Computed values

When trigonal YAlN2 [P3m1] is calculated with WC (remark: doubtful: it includes the strain energy of another functional's geometry), the ΔE_f is -1.33 eV per atom.

When hexagonal TbFe6Sn4Ge2 [P6/mmm] is calculated with DFT (PBE), the ΔE_f is -0.18 eV per atom.

We ran MACE-MPA-0 (machine-learned potential) on tetragonal MoAs [I41md] and found that its ΔE_f is -0.18 eV per atom.

When Ga5P3As2 [R3m] is calculated with PET-OMat-S+D3(BJ) (machine-learned potential), the ΔE_f is -0.35 eV per atom.

When monoclinic Sn4SSe7 [Pm] is calculated with DFT-LDA (remark: doubtful: it includes the strain energy of another functional's geometry), the ΔE_f is -0.21 eV per atom.

When hexagonal HgZnSe2 [P63mc] is calculated with PET-MAD-S 1.6 (machine-learned potential), the ΔE_f is -0.53 eV per atom.

When monoclinic Ag6GeCrS8 [Pm] is calculated with r2SCAN+rVV10 (remark: doubtful: it includes the strain energy of another functional's geometry), the ΔE_f is -0.32 eV per atom.

We ran PET-OMat-S (machine-learned potential) on orthorhombic In2Au2SbAs2P [Pmm2] and found that its ΔE_f is 0.03 eV per atom.

When MgNiCr3O8 [P21] is calculated with PBE+U, the ΔE_f is -2.06 eV per atom.

We ran DFT (PBEsol) on orthorhombic PdGe2 [Cmce] and found that its ΔE_f is -0.28 eV per atom.

When trigonal CrMnPSb [P3m1] is calculated with PET-OMat-S (machine-learned potential), the ΔE_f is -0.13 eV per atom.

We ran DFT (PBE) on orthorhombic ZrTaSi2 [Amm2] and found that its ΔE_f is -0.38 eV per atom.

When cubic Ba2PbSnO6 [Fm-3m] is calculated with MACE-MPA-0+D3(BJ) (machine-learned potential), the ΔE_f is -2.19 eV per atom.

When tetragonal SrMgS2 [P4/mmm] is calculated with PET-MAD-S 1.6 (machine-learned potential), the ΔE_f is -1.91 eV per atom.

We ran WC on tetragonal Ag2AlGaS4 [I-4] (remark: doubtful: it includes the strain energy of another functional's geometry) and found that its ΔE_f is -0.63 eV per atom.

When trigonal MgSn2ZnO4 [P3m1] is calculated with DFT (PBE) (remark: doubtful: it includes the strain energy of another functional's geometry), the ΔE_f is -1.40 eV per atom.